Simulation summary

HSE run on MoNbTe8V2 [Pmm2] (remark: doubtful: the cells may be in different spin or electronic states, so their differences needn't come from the stated change) finished: density of states within about 0.4 eV of the Fermi energy = 0.251 states/eV per atom, spin polarization near the Fermi level = 0.27 %, maximum local spin moment = 1.752 μB
TM run on AsHf2P [R3m], neutral C at an interstitial site (C_i), 52-atom supercell, referenced to the pure elements (remark: doubtful: it includes the strain energy of another functional's geometry) finished: E_form = 2.62 eV
HSE run on Co4InS8 (001) surface [F-43m], 14.4 Å thick film finished: E_vac − EF = 6.08 eV
MACE-MPA-0 (machine-learned potential) run on Ge8Pd3Pt3 [P2/m] finished: Voigt–Reuss–Hill shear modulus = 21.07 GPa, polycrystalline Young's modulus (Hill) = 59.45 GPa, highest Γ-point phonon frequency of the simulation cell = 213.7 1/cm, mixing energy relative to Pt3Ge4 and Pd3Ge4 in the R-3m structure = -2.192 meV/atom, Poisson's ratio from the Hill-averaged bulk and shear moduli = 0.411, isotropic aggregate VP = 3.758 km s⁻¹
GGA-PBEsol run on Cu7Pt5 (010) surface [C2/m], 4.0 Å thick film finished: density of states within about 0.2 eV of the Fermi energy = 0.977 states/eV per atom
r²SCAN run on As4Ga2In6P3Sb [Fmm2] finished: electron band mass = 0.03 m₀
HSE run on KTl [P63/mmc] finished: calculated gap between the highest occupied and lowest unoccupied levels = 0.000 eV
r2SCAN+D3(BJ) run on BiSb3SeTe5 [Cm], atomically thin sheet, 1-layer (remark: doubtful) finished: ionization potential = 5.13 eV
r2SCAN+SOC run on AgAu2Mg4Rh [R-3m], Ca-on-Mg substitution (CaMg) (next to 3 Ag, 4 Au, 6 Mg and 1 Rh), 1/16 substitution finished: density of states within about 0.4 eV of the Fermi energy = 0.333 states/eV per atom
r²SCAN run on Ga2NbV2 [P4/mbm] finished: lattice constant a = 6.782 Å, c = 3.237 Å, mass density = 7.457 g/cm³, nearest-neighbor distance averaged over all atoms = 2.505 Å, avg. distance from Nb to its 14 NNs = 2.930 Å
r²SCAN run on KHBr2 [I4/mcm], (100) surface, 3.6 Å film finished: γ_surf = 0.16 J m⁻²
r²SCAN run on CsFSrTe [P4/nmm] finished: electron band mass = 1.02 m₀